formula  space group  case  theory  low-frequency dielectric constant
O6 Sb1 Te1 Tl1  No. 149  +2% biaxial strain in the (0001) plane  DFT (r2SCAN)  10.4
NaBeP  P4/nmm  -  DFT-PBEsol  12.6